NH4ZrF5·H2O [P21/c] / r²SCAN+rVV10 shifted to the HSE06 gap / long-wavelength limit of the optical refractive index n∞ 1.50 / high-frequency dielectric constant ε∞ 2.24 / 589 nm refractive index 1.51 / birefringence in the long-wavelength limit 0.037 / birefringence (λ = 589 nm) 0.038 / constringence 83
Li2UO4 (lithium uranate) [Pnma, orthorhombic] / r²SCAN shifted to the HSE06 gap with spin–orbit coupling / long-wavelength limit of the optical refractive index n∞ 2.00 / high-frequency dielectric constant ε∞ 4.02 / 589 nm refractive index 2.06 / birefringence in the long-wavelength limit 0.016 / birefringence (λ = 589 nm) 0.004 / constringence 24
CsLuS2 [R-3m, rhombohedral] / r²SCAN+rVV10 shifted to the HSE06 gap / long-wavelength limit of the optical refractive index n∞ 2.20 / high-frequency dielectric constant ε∞ 4.82 / 589 nm refractive index 2.29 / birefringence in the long-wavelength limit 0.045 / birefringence (λ = 589 nm) 0.056 / constringence 17
AmAtF [P4/nmm, tetragonal] / r²SCAN+rVV10 shifted to the HSE06 gap / long-wavelength limit of the optical refractive index n∞ 2.22 / high-frequency dielectric constant ε∞ 4.95 / 589 nm refractive index 2.39 / birefringence in the long-wavelength limit 0.109 / birefringence (λ = 589 nm) 0.134 / energy at which direct absorption first reaches 1 per micrometre 2.58 eV
K11Cd2Sb5 [P-1] / r²SCAN+rVV10 shifted to the HSE06 gap / long-wavelength limit of the optical refractive index n∞ 2.63 / high-frequency dielectric constant ε∞ 6.92 / 589 nm refractive index 3.26 / birefringence in the long-wavelength limit 0.262 / birefringence (λ = 589 nm) 0.402 / energy at which direct absorption first reaches 1 per micrometre 1.34 eV
PbCd6O8 [Fm-3m, cubic] / r²SCAN shifted to the HSE06 gap / long-wavelength limit of the optical refractive index n∞ 2.19 / high-frequency dielectric constant ε∞ 4.79 / 589 nm refractive index 2.33 / energy at which direct absorption first reaches 1 per micrometre 2.62 eV / computed excess of the optical onset over the energy gap 1.35 eV / energy at which direct absorption first reaches 10 per micrometre 3.09 eV
TaSeO5 [P1, triclinic] / r²SCAN shifted to the HSE06 gap / long-wavelength limit of the optical refractive index n∞ 1.87 / high-frequency dielectric constant ε∞ 3.50 / 589 nm refractive index 1.91 / birefringence in the long-wavelength limit 0.099 / birefringence (λ = 589 nm) 0.112 / constringence 31
C10H10Cl4I2N2O2U [C2/m] / r²SCAN+rVV10 shifted to the HSE06 gap / long-wavelength limit of the optical refractive index n∞ 1.82 / high-frequency dielectric constant ε∞ 3.31 / 589 nm refractive index 1.87 / birefringence in the long-wavelength limit 0.340 / birefringence (λ = 589 nm) 0.372 / constringence 23
LiCe(BH4)3Cl [I-43m] / r²SCAN shifted to the HSE06 gap / long-wavelength limit of the optical refractive index n∞ 1.55 / high-frequency dielectric constant ε∞ 2.41 / 589 nm refractive index 1.57 / constringence 66 / energy at which direct absorption first reaches 1 per micrometre 4.65 eV / computed excess of the optical onset over the energy gap 0.07 eV
NiPtF6 [P-31c, trigonal] / r²SCAN+U shifted to the HSE06 gap / long-wavelength limit of the optical refractive index n∞ 1.76 / high-frequency dielectric constant ε∞ 3.10 / 589 nm refractive index 1.79 / birefringence in the long-wavelength limit 0.021 / birefringence (λ = 589 nm) 0.024 / constringence 32
CsAgCdTe2 [I-4m2] / r²SCAN+rVV10 shifted to the HSE06 gap / long-wavelength limit of the optical refractive index n∞ 2.57 / high-frequency dielectric constant ε∞ 6.63 / 589 nm refractive index 2.90 / birefringence in the long-wavelength limit 0.006 / birefringence (λ = 589 nm) 0.080 / energy at which direct absorption first reaches 1 per micrometre 1.97 eV
P4ON6 [Pnnm] / r²SCAN shifted to the HSE06 gap / long-wavelength limit of the optical refractive index n∞ 1.81 / high-frequency dielectric constant ε∞ 3.28 / 589 nm refractive index 1.84 / birefringence in the long-wavelength limit 0.104 / birefringence (λ = 589 nm) 0.110 / constringence 47
PbFe(TeO3)2 [C2/c, monoclinic] / r²SCAN+U+rVV10 shifted to the HSE06 gap / long-wavelength limit of the optical refractive index n∞ 2.11 / high-frequency dielectric constant ε∞ 4.45 / 589 nm refractive index 2.20 / birefringence in the long-wavelength limit 0.087 / birefringence (λ = 589 nm) 0.090 / energy at which direct absorption first reaches 1 per micrometre 2.70 eV
Rb2Pm2PaSe6 [C2/m, monoclinic] / r²SCAN+rVV10 shifted to the HSE06 gap / long-wavelength limit of the optical refractive index n∞ 2.18 / high-frequency dielectric constant ε∞ 4.74 / 589 nm refractive index 2.42 / birefringence in the long-wavelength limit 0.178 / birefringence (λ = 589 nm) 0.398 / energy at which direct absorption first reaches 1 per micrometre 2.10 eV
Ba2Ti6O11N2 [Cm] / r²SCAN shifted to the HSE06 gap / long-wavelength limit of the optical refractive index n∞ 2.33 / high-frequency dielectric constant ε∞ 5.43 / 589 nm refractive index 2.46 / birefringence in the long-wavelength limit 0.178 / birefringence (λ = 589 nm) 0.272 / constringence 12
La3CdAlS7 [P6_3, hexagonal] / r²SCAN shifted to the HSE06 gap / long-wavelength limit of the optical refractive index n∞ 2.48 / high-frequency dielectric constant ε∞ 6.13 / 589 nm refractive index 2.61 / birefringence in the long-wavelength limit 0.010 / birefringence (λ = 589 nm) 0.010 / constringence 14
ScInSnF6 [P3m1, trigonal] / r²SCAN+rVV10 shifted to the HSE06 gap / long-wavelength limit of the optical refractive index n∞ 1.79 / high-frequency dielectric constant ε∞ 3.20 / 589 nm refractive index 1.84 / birefringence in the long-wavelength limit 0.064 / birefringence (λ = 589 nm) 0.073 / constringence 20
C16H6Cu2N16 [P21/c] / r²SCAN+rVV10 shifted to the HSE06 gap / long-wavelength limit of the optical refractive index n∞ 1.86 / high-frequency dielectric constant ε∞ 3.47 / 589 nm refractive index 1.94 / birefringence in the long-wavelength limit 0.216 / birefringence (λ = 589 nm) 0.263 / constringence 12
CaPbHgO4 [P2/m, monoclinic] / r²SCAN shifted to the HSE06 gap / long-wavelength limit of the optical refractive index n∞ 2.29 / high-frequency dielectric constant ε∞ 5.26 / 589 nm refractive index 2.57 / birefringence in the long-wavelength limit 0.055 / birefringence (λ = 589 nm) 0.176 / energy at which direct absorption first reaches 1 per micrometre 2.14 eV
Cs2CaVCl6 [Fm-3m, cubic] / r²SCAN+U+rVV10 shifted to the HSE06 gap / long-wavelength limit of the optical refractive index n∞ 1.72 / high-frequency dielectric constant ε∞ 2.97 / 589 nm refractive index 1.74 / constringence 46 / energy at which direct absorption first reaches 1 per micrometre 5.25 eV / computed excess of the optical onset over the energy gap 0.99 eV
NiV3(PO4)4 [Pm] / r²SCAN+U shifted to the HSE06 gap / long-wavelength limit of the optical refractive index n∞ 2.00 / high-frequency dielectric constant ε∞ 4.01 / 589 nm refractive index 1.46 / birefringence in the long-wavelength limit 0.237 / birefringence (λ = 589 nm) 1.055 / energy at which direct absorption first reaches 1 per micrometre 1.58 eV
GaAl2CrS6 [C2/c] / r²SCAN shifted to the HSE06 gap / long-wavelength limit of the optical refractive index n∞ 2.56 / high-frequency dielectric constant ε∞ 6.57 / 589 nm refractive index 2.78 / birefringence in the long-wavelength limit 0.070 / birefringence (λ = 589 nm) 0.077 / energy at which direct absorption first reaches 1 per micrometre 2.45 eV
KLa(CO3)2 [C2/c, monoclinic] / r²SCAN shifted to the HSE06 gap / long-wavelength limit of the optical refractive index n∞ 1.64 / high-frequency dielectric constant ε∞ 2.68 / 589 nm refractive index 1.65 / birefringence in the long-wavelength limit 0.126 / birefringence (λ = 589 nm) 0.133 / constringence 55
LaBTeO5 [Pbca] / r²SCAN shifted to the HSE06 gap / long-wavelength limit of the optical refractive index n∞ 1.94 / high-frequency dielectric constant ε∞ 3.76 / 589 nm refractive index 1.98 / birefringence in the long-wavelength limit 0.051 / birefringence (λ = 589 nm) 0.054 / constringence 37